{"formula": "monoclinic zirconium(IV) oxide", "case": "Cl_O–Y_Zr pair, charge -1, spin 1/2, on the O site with 3 Zr at a mean 2.09 Å, about C1 symmetry, nucleus: Zr with 7 O at 2.00 to 2.34 Å, 3.29 Å from the atom with the most spin", "xc": "HSE06 hybrid DFT", "net spin on the atom (in its Voronoi cell) [electrons]": 0.017, "net s spin on the atom (in its PAW sphere) [electrons]": 0.001, "net d spin on the atom (in its PAW sphere) [electrons]": 0.011}
{"formula": "Si2N2O", "sg": "Cmc21", "case": "Co on Si's site, charge +1, spin 3, about C1 symmetry, nucleus: Si with 1 O at 1.61 Å and 3 N at 1.71 to 1.76 Å, 3.22 Å from the atom with the most spin, mean of 2 alike", "xc": "r²SCAN on HSE06 geometries", "net spin on the atom (in its Voronoi cell) [electrons]": 0.006}
{"formula": "c-elemental silicon", "case": "Zn_Si–Co_i pair, charge -1, spin 1, about C3v symmetry, nucleus: Si with 4 Si at 2.35 to 2.36 Å, 4.6 Å from the atom with the most spin, mean of 3 alike", "xc": "DD-PBE0 on HSE06 geometries", "net spin on the atom (in its Voronoi cell) [electrons]": 0.008}
{"formula": "wurtzite GaN", "sg": "P63mc", "case": "Ca on Ga's site next to In on Ga's site, charge +1, spin 1, about Cs symmetry, nucleus: Ga with 4 N at 1.93 to 1.95 Å, 4.67 Å from the atom with the most spin, mean of 2 alike", "xc": "DD-PBE0 on HSE06 geometries", "net spin on the atom (in its Voronoi cell) [electrons]": 0.004}